Simulation summary

Calculations on a (105) slab of InScCu₂Ba₃O₅Te₂ (space group #107) with r²SCAN (remark: may be polar) yield a surface energy σ of 0.6 J/m².
With r²SCAN, we obtain for Mo₆Mg₄O₁₅ (space group #42) a crystallographic density D_x of 5.50 g/cm^3, a ΔE vs. competing phases of 109 meV/atom and an E_coh per atom of 5.62 eV/atom.
Calculations on TiTa2N5 (space group Cmcm) with r²SCAN yield a compression modulus of 229 GPa.
Calculations on Cs4Bi2O5 (space group C2/m) with HSE yield a calculated direct band gap of 3.71 eV.
With HSE, we obtain for PbBi6O4(PO4)4 (space group P-1) a calculated energy band gap of 4.8 eV.
Calculations on NiTb₆Br₁₀ (space group #2) with r2SCAN+rVV10 yield a crystallographic density D_x of 5.81 g/cm^3 and a ΔE vs. competing phases of -15 meV/atom.
Calculations on Ti₂CrO₆ (space group #141) with r²SCAN yield a crystallographic density D_x of 4.05 g/cm^3, a ΔE vs. competing phases of 60 meV/atom, an E_coh per atom of 6.21 eV/atom and a N(E_F) of 0.05 per eV per atom.
Calculations on Zr₂₈Ti₈TlIn₇Pb₆C₂₀Bi₆Te (space group #8) with r²SCAN yield a magnetic moment per atom of 0.0 μB per atom.
Calculations on Ba₃In₃Ge₂TaO₁₄ (space group #150) with HSE yield a magnetic moment per atom of 0.0 μB per atom.
Calculations on Hf₃Li₂N₄ (space group #166) with r²SCAN yield a compression modulus of 189 GPa.
With HSE, we obtain for Ba2SiSe4 (space group Pnma) a calculated energy band gap of 3.0 eV.
Calculations on Mg₂SiO₄ (space group #227) with DD-r2SCANH yield a calculated energy band gap of 9.2 eV. As measured, Mg2SiO4 (forsterite, Pnma) has a band gap of 7.8 eV.